First-principles data

With DFT (r2SCAN), we obtain for CaAuIn2 in Cmcm a B0 of 64 GPa. Calculations on VMoCl4F2 in C2/m with r²SCAN+U yield a largest local moment of 1.71 Bohr magnetons, a magnetization of 0.00 T and a FM stabilisation energy against the most favourable competing order of -13.2 meV per magnetic atom. Calculations on Er4InSb5 in #166 with DFT (r2SCAN) yield a formation energy per atom of -1.00 eV per atom. With r²SCAN+rVV10, we obtain for hexagonal K2CrF6 (remark: the magnetic order is undecided) a net magnetization of 0.22 μB per atom. With r²SCAN+U, we obtain for CoHfF6 in #149 a B0 of 42 GPa. With r²SCAN+rVV10, we obtain for NaCaFe4P4 in #65 a calculated density of 4.79 g cm⁻³, a cohesive energy of the solid of 4.31 eV per atom and a total DOS at the Fermi energy of 0.406 per eV per atom. Calculations on ScHfFe4 in #216 (transition: Curie) with PBE linear response, mean field yield a mean-field Curie temperature from linear-response theory of 1165 K. With r²SCAN+rVV10, we obtain for K3CuZn2As3 in #189 a calculated density of 3.90 g cm⁻³, a signed distance to the hull of all other phases (positive above) of 45 meV/atom, a cohesive energy of the solid of 2.64 eV per atom and a total DOS at the Fermi energy of 0.20 per eV per atom. Calculations on schiavinatoite (NbBO4) with DFT (PBE) yield a calculated VBM–CBM gap of 2.62 eV. Calculations on Heusler Cu2TiIn with DFT (r2SCAN) yield a calculated density of 8.08 g cm⁻³, a signed distance to the hull of all other phases (positive above) of 3 meV/atom, a cohesive energy of the solid of 3.87 eV per atom and a total DOS at the Fermi energy of 0.45 per eV per atom. With r²SCAN+rVV10, we obtain for Hg3TaF6 in P-31m a net magnetization of 0.00 μB per atom. With r²SCAN+rVV10, we obtain for CaLa2Se4 in #122 a volume of 26.1 A^3/atom.